gaseous MnCp2 by PBE0-D3(BJ)//ωB97X-D3(BJ) (remark: a ground state's spin is unsure) -> energy of the doublet relative to the sextet 40.4 kJ/mol